compound & symmetry & system & theory & remark & result \\
\hline
surface reaction SiClCH3* → SiCH3* + Cl* on the Si-terminated PtSi(011) surface (axes b < a < c) & - & - & harmonic transition-state theory on RPBE//rev-vdW-DF2 & - & log₁₀ of the forward rate constant kf (s⁻¹) at 200 °C 8.9; log₁₀ of the forward rate constant kf (s⁻¹) at 300 °C 9.5; log₁₀ of the forward rate constant kf (s⁻¹) at 400 °C 10.0; common logarithm of the rate constant of the back reaction in s⁻¹ per site, at 300 °C and unit coverages 5.2 \\
Si(110), with one H on each top Si atom & - & (dimethylamino)trimethylsilane adsorbed, 1.25 nm² cell & rev-vdW-DF2//r²SCAN+rVV10 & not checked against measurements & molecular adsorption energy, E(surface + molecule) − E(surface) − E(molecule) -0.44 eV \\
α-cristobalite SiO2(101) with 4.9 single silanols per nm² & - & C atom (in C6H17HfN2O2; bonded to 3 H and C; one of 2 alike) of the adsorbed product of the step O-Hf(NEtMe)3* + H2O2 → O-Hf(NEtMe)2(OOH)* + HNEtMe (earlier: Hf(NEtMe)4 binds at O-H and loses NEtMe as HNEtMe), coverage 0.61 per nm² & r²SCAN+rVV10 & the product may have lower forms & C–H bond length 1.09 angstrom; d_C-C 1.52 angstrom; height relative to the topmost heavy atom of the surface before adsorption 1.7 angstrom \\
rhombohedral Ag3BO3 & R32 & r2SCAN structure & PBEsol + Boltzmann transport with a constant mean free path & not checked against measurements; the lattice has imaginary phonons at 295 K in one or more functionals & three-axis-averaged transverse orbital Δρ/ρ(0) at Bℓ = 100 T nm (ℓ the mean free path) 0.48 %; three-axis-averaged transverse orbital Δρ/ρ(0) at Bℓ = 1000 T nm (ℓ the mean free path) 29 %; orbital magnetoresistance with field parallel to current (average of three axes, B times mean free path = 100 T nm) 0.10 %; orbital magnetoresistance with field parallel to current (average of three axes, B times mean free path = 1000 T nm) 4.6 % \\
a-In–Ga–Zn–O with cation ratio In:Ga:Zn = 4:1:1 & - & O atom (bonded to 2 In and 1 Ga at 1.84 to 2.32 Å), defect-free, quenched sample 4 & DFT (r2SCAN) & such values missed their lab check; a learned potential made the glass; the sign means little, as η is near 1 & ¹⁷O quadrupole coupling C_Q (eQV_zz/h) 3.27 MHz; EFG tensor asymmetry 0.93 \\
gaseous SnMe3(CF3) & - & name: trimethyl(trifluoromethyl)tin & PBE0-D3(BJ)//ωB97X-D3(BJ) & not checked against measurements; the ion is at best metastable; a dipole-bound anion wouldn't show in this basis & adiabatic electron affinity (EA_a) -0.09 eV \\
Pd5AgP & P4/mmm & (001) top surface, current in that plane and perpendicular to [100], single crystal with fully diffuse surfaces & r²SCAN + a Boltzmann size-effect model & not checked against measurements; its bulk resistivity comes from a calculation that missed its lab check & 295 K resistivity of a 5 nm-thick film 20.2 micro-ohm cm; 295 K resistivity of a 10 nm-thick film 15.0 micro-ohm cm; 295 K resistivity of a 20 nm-thick film 11.9 micro-ohm cm \\
H + P system (two neutral atoms in free space) & - & lowest electronic state found, head-on collision, by centre-of-mass energy & scalar-relativistic r²SCAN & not checked against measurements & minimum approach distance at an energy of 1000 eV 0.1138 angstrom; minimum approach distance at an energy of 3000 eV 0.0518 angstrom \\
clean Si(001)-(2×1) & - & reaction AsH2C(CH3)3(g) → AsHC(CH3)3* + H* (dissociative adsorption) at neighbouring atoms of two dimers in one row (bare Ge and bare Ge), 2.36 nm² cell & RPBE//r²SCAN+rVV10 & not checked against measurements & E_ads before reaction (negative = bound) -0.47 eV \\
beta-SiC & - & iron at an interstitial site (Fe_i) & r²SCAN with HSE06 band edges & a lower state may be missing; a further charge may be stable & maximum stable charge state 2 e; lowest stable charge state q 0.00 e \\
monoclinic Y2Al3Si2 & C2/m & r2SCAN structure, axes b < c < a & r²SCAN + Boltzmann transport with a constant mean free path & this method missed its lab check & low-field ordinary Hall constant at 295 K, averaged over field directions (positive if hole-like) 4.88 ×10⁻¹⁰ m³/C \\
deprotonation of [ReO2(O2)(OH)(H2O)] in water to give [ReO3(O2)]⁻, H2O and H⁺ & - & ligand, in any protonation state: peroxide & ωB97M-V/C-PCM//B3LYP-D4 with no outer waters and a literature proton hydration energy & the same calculation in ωB97M-V/SMD missed its lab check & pKa (25 °C) -9.3 \\
Rh_Ta in a-Ta4N5 & - & mean over sites & DFT (r2SCAN) & not checked against measurements; a learned potential made the glass; some hops differ from the host atom's; sites were chosen for an easy hop of the host's atom & binding energy to a neighboring Ta vacancy (positive = attractive) -0.73 eV; vacancy-hop activation energy relative to Ta self-diffusion (migration barrier difference minus binding energy) 0.42 eV \\
reaction Mo((CH3)3CN)2(N(CH3)2)2* + H* → Mo((CH3)3CN)2(N(CH3)2)* + HN(CH3)2* on Si-terminated Mo3Si(110) & - & - & harmonic transition-state theory on RPBE//rev-vdW-DF2 & a lower path, on which other bonds change too, may exist & common logarithm of the rate constant of the forward reaction in s⁻¹ per site, at 200 °C and unit coverages 4.4; common logarithm of the rate constant of the forward reaction in s⁻¹ per site, at 300 °C and unit coverages 6.2; common logarithm of the rate constant of the forward reaction in s⁻¹ per site, at 400 °C and unit coverages 7.5; common logarithm of the rate constant of the back reaction in s⁻¹ per site, at 300 °C and unit coverages -7.3 \\
near-interface O vacancy in SiO2/Si(110) & - & 0.2 Å into the amorphous SiO2 from interface 1, at a site bonded to 2 Si, Fermi level at the VBM of Si, against O2 molecules & hybrid DFT (HSE06) & one site in one model; not converged with the cell's size; not checked against measurements & formation energy, charge state +2 6.14 eV \\
a-Si3N4 with 4.3 NH2/nm² and 4.3 NH/nm² & - & reaction N-H* + MoO2Cl2 → N-MoO2Cl* + HCl at a full inhibitor layer of 1,2-ethanedithiol (bound by ethanedithiol + NH2* → C2H5S2* + NH3; 3.4 per nm²), less one molecule per cell,, 1.16 nm² cell, gas at 10 Pa & transition-state theory on ωB97M-V//r²SCAN+rVV10 & not checked against measurements; an unconfirmed saddle; its edge-sharing tetrahedra may be unusually reactive; one patch of a glass that a learned potential made; the reference layer relaxed to a lower form; the slab has a lower form; with estimated vibrations & lg(k/s⁻¹) for the reaction starting from the adsorbed state, 400 °C 5.9 \\
WSi2 & - & step along [1-10] on the (110) surface, C11b structure, unreconstructed, one layer high, from the vicinal (3 3 -2) surface with terraces 11.7 Å wide, third lowest-energy edge termination in PBEsol at midway chemical potentials, whose least coordinated atom is W with 5 neighbours, with 1 fewer Si atom per period than the crystal and its terraces would have, for the W atom with 9 neighbours within 3.13 Å & DFT (PBEsol) & - & displacement u⊥ from the bulk lattice site (normal to the vicinal plane, positive outwards) -0.03 angstrom; average bond length change relative to bulk -0.1 %; mean energy of the filled d states (EF set to zero) -2.68 eV \\
amorphous HfO2 & - & one H2 molecule, at one cell's lowest site, centred 2.18 Å from the nearest atom of the undisturbed glass, closest contact H to O 1.97 Å & PBE0-D3(BJ) on r²SCAN+rVV10 geometries & not checked against measurements; a learned potential made the glass; for the intact gas, which may also react with the glass & E(host + dissolved gas) − E(host) − E(free gas) 0.06 eV \\
bond-breaking step Si2H6* → SiH3SiH2* + H* on oxygen-precovered molybdenum (110), 10.7 O nm⁻² & - & 1.12 nm² cell & optB88-vdW//rev-vdW-DF2 & the same calculation in rev-vdW-DF2 missed its lab check on clean surfaces' barriers; the layer rearranges into a higher form than its reference, and a lower one may exist; an adsorbate has partly split; an adsorbed state may be short-lived; it may split as it lands; the layer has a lower arrangement that the search missed; the barrier may be too low, as DFT didn't follow the whole path & activation energy from the adsorbed reactant 0.33 eV \\
zincite (ZnO) & - & substitutional nitrogen impurity at the oxygen site (NO), charge -1, C3v symmetry, local vibrational mode: the highest of 3, 2-fold degenerate & DFT (r2SCAN) & - & fractional contribution of the defect's nitrogen atom to the kinetic energy of the mode 0.83; mode KE fraction on one Zn at 1.91 Å from defect N (max. of 3 values) 0.03; mode KE fraction on one Zn at 1.91 Å from defect N (2nd highest of 3 values) 0.03; 3rd highest kinetic energy distribution (KED) fraction among the 3 zinc atoms 1.91 Å from the defect's nitrogen 0.03 \\
β-MoSi2 & - & substitutional tellurium impurity at the silicon site (TeSi), with the pure elements as reservoirs & r²SCAN with HSE06 band edges & an unsure finite-size correction; not checked against measurements & formation energy ΔEf with the Fermi level at the center of the bandgap 4.39 eV; defect charge state q (EF at midgap) 2 e \\
thin melt-and-quench MoO2 overlayer on the (211) surface of bcc Mo & - & layer of 41 atoms per nm², mean of 2 samples, 146 Å² surface cell & DFT (r2SCAN) & a learned potential made the layer & avg. Mo-Mo bond length (added atom to substrate) 2.96 angstrom; mean Mo-O bond length between added atoms and substrate 2.11 angstrom \\
cubic C & Fd-3m & in shear on (110) along [001], other stresses relaxed & DFT (r2SCAN) & - & shortest C–C bond length at peak stress among bonds present in the unstrained crystal 1.45 angstrom; longest C–C bond length at peak stress (bonds as defined in the unstrained crystal) 1.78 angstrom \\
low-density a-InGaZnO4 (ρ = 5.24 g/cm³) & - & In atom (bonded to 5 O; 3.91 Å from the defect) at an O vacancy (charge +2; the missing O was bonded to 1 Ga and 2 Zn; nearest metals Zn at 1.9 Å, Zn at 2.0 Å, Ga at 2.2 Å, Zn at 3.3 Å and Ga at 3.5 Å) & DFT (r2SCAN) & not checked against measurements; a learned potential made the glass; without the cell's charged background, about 0.2 eV higher per unit of positive charge; with the core hole its sign may differ & initial-state indium 1s core-electron binding energy minus its mean value in the film without defects -0.06 eV; initial-state In 1s core-level binding energy shift relative to the same atom in the defect-free structure 0.28 eV \\